* single Au adatom at a close-packed step on vicinal Ir(100): RPBE energy at the step's foot relative to the terrace -0.036 eV